Q: What does SevenNet-l3i5 (machine-learned potential) give for FeCoPt2 (space group Cm)?
A: The lowest Γ-point phonon frequency excluding acoustic modes (imaginary reported as negative) is 69.30 cm-1.

Task: estimate the BEEF-vdW result for Hf3Mn2Pd (space group P4/mmm) (remark: doubtful: it includes the strain energy of another functional's geometry).
Answer: E_f -0.38 eV atom⁻¹

Task: estimate the GGA-PBEsol result for Zr on the vanadium site (Zr_V) in VRh3 (space group Pm-3m) (1 in 8).
Answer: substitution energy -1.09 eV

Q: What does GFN1-xTB (tight binding) give for Al4GaP2As3 (space group Cm)?
A: The V/N is 21.8 Å^3/atom.